First-principles data

Calculations on Sn on Si's site next to interstitial Li in α-quartz SiO2 (P3221) (charge 0, spin 1/2, about C1 symmetry, nucleus: O with 1 Si at 1.60 Å, 1 Li at 1.83 Å and 1 Sn at 2.11 Å, 2.11 Å from the atom with the most spin) with DD-PBE0 on HSE06 geometries (remark: the sign means little, as η is near 1) yield a C_Q(¹⁷O) of 3.20 MHz.
Calculations on the decomposition of SiCl3I* into SiCl2I* and Cl* over Si/Ti-terminated TiSi2(131) in the C54 phase (lattice constants ordered a < b < c) with harmonic transition-state theory on rev-vdW-DF2 (remark: this method missed its lab check on barriers; it probably has a faster way to split; further bonds break past the saddle) yield a log10 of the reverse rate coefficient in s⁻¹ per surface site at 300 °C, for unit coverages of the reacting species of -1.9 and a reactive sticking coefficient at 300 °C (log10) of 0.0.
Calculations on a defect pair of a C substitutional on O and a Ca substitutional on Hf in monoclinic hafnium(IV) oxide (P21/c, No. 14) (O site (3 × Hf, 2.04–2.14 Å), q = +2) with DFT (r2SCAN) (remark: such values missed their lab check) yield an initial-state shift in O 1s core-electron binding energy (ΔCEBE) from its perfect-crystal value, for a single atom 4.7 Å from the defect center of 0.67 eV.
Calculations on an In atom (bonded to 5 O; 2.71 Å from the defect) at interstitial H (charge +1; as a hydroxyl; nearest metals In at 2.6 Å, In at 2.7 Å, Ga at 2.7 Å, In at 2.8 Å and In at 3.0 Å) in amorphous In-Ga-Zn oxide (In:Ga:Zn = 2:1:2) with DFT (r2SCAN) (remark: such values missed their lab check, which had only other elements; a learned potential made the glass; the sign means little, as η is near 1) yield an indium-115 quadrupolar coupling C_Q of 165 MHz and an electric field gradient asymmetry parameter of 0.91.
Calculations on the aqueous conversion of [Hf(C6H4NO2)(OH)3(H2O)2] (capped octahedral, singlet, ligand bound by 1 carboxyl O and 1 ring N) to [Hf(C6H4NO2)(OH)3(H2O)] (octahedral, singlet, ligand bound by 1 carboxyl O and 1 ring N) (balanced by liquid water; ligand, in any protonation state: picolinate) with r²SCAN-D4/SMD//B3LYP-D4 with no outer waters (remark: not checked against measurements) yield a standard-state Gibbs free energy change (25 °C) of -16.8 kJ/mol.
With r²SCAN+rVV10, we obtain for the reaction SiH3* + H* → SiH4(g) (recombinative desorption) at two neighbouring top atoms (Ga-SiH3 and Ga-H) on otherwise H-covered GaN(0001) (H on three top atoms in four, 1.05 nm² cell) (remark: this method missed its lab check on barriers; a higher saddle may lie on the way; the saddle covers only a later part of the step; the saddle covers only part of the step; the surface rearranged as it relaxed) a reverse activation energy from the adsorbed products of 0.22 eV.
Calculations on the decomposition of surface-bound MoF5 to surface-bound MoF4 and F on Mo(110) with 10.7 coadsorbed H atoms per nm² (lateral cell area: 1.12 nm²) with harmonic transition-state theory on r²SCAN+rVV10//rev-vdW-DF2 (remark: the same calculation in rev-vdW-DF2 missed its lab check on clean surfaces' barriers; an adsorbed state may be short-lived; may be too fast, as any rise to the separated fragments isn't counted) yield a log10(k_f/s⁻¹) at 200 °C of 11.1, a log10(k_f/s⁻¹) at 300 °C of 11.4 and a log10(k_f/s⁻¹) at 400 °C of 11.5.
With PBEsol on HSE06 geometries, we obtain for an Ag substitutional in diamond cubic elemental silicon (Fd-3m, No. 227) (charge +1, spin 1, about Cs symmetry, nucleus: Ag with 4 Si at 2.47 to 2.54 Å, part of the defect, 2.49 Å from the atom with the most spin) (remark: the ground state is unsure) a ∫(ρ↑ − ρ↓) dV over the atom's Voronoi cell of 0.257 electrons.
Calculations on an O atom (bonded to 3 Ga; 3.56 Å from the defect) at an O vacancy (charge +2; the missing O was bonded to 1 In and 2 Ga; nearest metals Ga at 2.1 Å, Ga at 2.3 Å, In at 2.4 Å, Ga at 3.1 Å and Ga at 3.2 Å) in amorphous In-Ga oxide (In:Ga = 1:5) with DFT (r2SCAN) (remark: such values missed their lab check; a learned potential made the glass; includes a lasting rearrangement of the glass) yield an electric quadrupole coupling constant C_Q of the O-17 nucleus of 5.73 MHz and an electric field gradient asymmetry parameter of 0.59.
With hybrid DFT (HSE06), we obtain for V_Si near the Al2O3/4H-SiC(0001) interface (5.9 Å inside 4H-SiC from interface 1, where its Si face (0001) meets Al2O3, site bonded to 4 C) (remark: one site in one model; this method missed its lab check) an isotropic C-13 hyperfine parameter of the atom with the largest spin population, charge -1 of 42.8 MHz.
With HSE06 on r²SCAN geometries, we obtain for an O atom (bonded to 4 In; 2.85 Å from the defect) at an O vacancy holding one H (charge -1; as H on metal; the missing O was bonded to 4 In; nearest metals In at 1.9 Å, In at 1.9 Å, In at 2.2 Å, In at 2.7 Å and In at 3.9 Å) in a-InGaZnO (In:Ga:Zn = 4:1:1) (remark: such values missed their lab check; a learned potential made the glass; it may ionize in a larger cell; metals trap two of the electrons, and in HSE06 such forms are almost never as stable as charge +1) an electric quadrupole coupling constant C_Q of the O-17 nucleus of 3.73 MHz.
Calculations on the gas-phase reaction Ir(hfac)(CO)2 + SiH2Cl2 → IrH(SiHCl2)(hfac)(CO)2 (hfac: hexafluoroacetylacetonate) with r²SCAN-D4//ωB97X-D3(BJ) (remark: the same calculation in ωB97M-V missed its lab check on transition metals' reaction enthalpies) yield an enthalpy of reaction at 298 K of -53.4 kJ/mol.